First-principles data

1. rock-salt lead(II) selenide, neutral V_Se: r2SCAN+rVV10 change in net magnetic moment per vacancy 0.00 μ_B
2. monoclinic Sr2CdIrO6 [P2_1/c, no. 14], neutral V_O: r2SCAN change in net magnetic moment per vacancy 1.35 μ_B
3. orthorhombic HfTa2W3N3 [Pmmn, no. 59], neutral V_Ta: r2SCAN change in net magnetic moment per vacancy 0.00 μ_B
4. LaNb7O12 [P21/c], neutral Nb vacancy: r2SCAN change in net magnetic moment per vacancy 1 μ_B
5. Ho5Pt2Te2 [Cmcm], neutral Pt vacancy: r2SCAN (remark: 4f moments left out) change in net magnetic moment per vacancy 0.00 μ_B
6. BaHfS3 [Pnma], neutral S vacancy: r2SCAN+rVV10 change in net magnetic moment per vacancy 0.00 μ_B
7. orthorhombic La3Pd4Ge4 [Immm, no. 71], neutral V_La: r2SCAN change in net magnetic moment per vacancy 0.00 μ_B
8. orthorhombic CdBeS2 [Pna2_1, no. 33], neutral V_Cd: r2SCAN change in net magnetic moment per vacancy 0.00 μ_B
9. double perovskite lanthanum nickel manganite [P2_1/c, no. 14], neutral V_O: r2SCAN+U change in net magnetic moment per vacancy 0.00 μ_B
10. orthorhombic ordered Mg0.4Cd0.6Se [Cmc2_1, no. 36], neutral V_Cd: r2SCAN+rVV10 change in net magnetic moment per vacancy 0.00 μ_B
11. Bi2MgO5 [Pbca], neutral Bi vacancy: r2SCAN change in net magnetic moment per vacancy 1 μ_B
12. hexagonal Hf4Al3C6 [P6_3/mmc, no. 194], neutral V_C: r2SCAN change in net magnetic moment per vacancy 0.00 μ_B
13. tetragonal Ag3SbTe4 [I-42m, no. 121], neutral V_Te: r2SCAN+rVV10 change in net magnetic moment per vacancy 0.00 μ_B
14. RbSbSe2 [P-1], neutral Se vacancy: r2SCAN+rVV10 change in net magnetic moment per vacancy 0.00 μ_B
15. Ba3Si6O12N2 [P-3], neutral Ba vacancy: r2SCAN change in net magnetic moment per vacancy 0.15 μ_B
16. ScRh2Cd [Fm-3m], neutral Rh vacancy: r2SCAN change in net magnetic moment per vacancy 0.00 μ_B
17. MnCr2O4 [Fd-3m], neutral Cr vacancy: r2SCAN change in net magnetic moment per vacancy 1.75 μ_B
18. orthorhombic Cu2CdSiTe2Se2 [Fmm2, no. 42], neutral V_Se: r2SCAN+rVV10 change in net magnetic moment per vacancy 0.00 μ_B
19. orthorhombic Tl4Nb4O13 [Pmma, no. 51], neutral V_O: r2SCAN+rVV10 change in net magnetic moment per vacancy 0.00 μ_B
20. rhombohedral ZrTaC2 [R-3m, no. 166], neutral V_C: r2SCAN change in net magnetic moment per vacancy 0.00 μ_B
21. monoclinic InIrO4 [P2/c, no. 13], neutral V_O: r2SCAN change in net magnetic moment per vacancy 0.53 μ_B
22. AgInSnSe4 [I-4], neutral Se vacancy: r2SCAN+rVV10 change in net magnetic moment per vacancy 0.00 μ_B
23. rhombohedral InSiSe3 [R-3, no. 148], neutral V_Se: r2SCAN+rVV10 change in net magnetic moment per vacancy 0.00 μ_B
24. monoclinic PbGe3Se4 [Pm, no. 6], neutral V_Ge: r2SCAN+rVV10 change in net magnetic moment per vacancy 0.00 μ_B